First-principles data

bare Cu(111) versus hydroxylated monoclinic ZrO2(-111), with 4.5 bridging OH per nm², initial uptake of HfCl4 after the inhibitor butylphosphonic acid (100 Pa; a full layer wherever it stays), precursor at 10 Pa; transition-state theory on optB88-vdW//r2SCAN+rVV10 (no better than guessing on published processes) (remark: r2SCAN+rVV10 missed its lab check on sticking probabilities; first steps on ideal surfaces, not a film's selectivity; the limits are for a further step that takes 1 s or no time; this approach missed its lab check on selectivity; uptake on Cu(111) is rough; uptake on ZrO2 is rough); lower bound on log10 of the ratio of uptake rates, Cu(111) to ZrO2, at 150 °C -17.3; lower bound on log10 of the ratio of uptake rates, Cu(111) to ZrO2, at 250 °C -12.1; lower bound on log10 of the ratio of uptake rates, Cu(111) to ZrO2, at 350 °C -12.2; maximum log10 ratio of uptake rates, Cu(111) over ZrO2, at 150 °C (upper bound) -5.9; maximum log10 ratio of uptake rates, Cu(111) over ZrO2, at 250 °C (upper bound) -4.9; maximum log10 ratio of uptake rates, Cu(111) over ZrO2, at 350 °C (upper bound) -4.1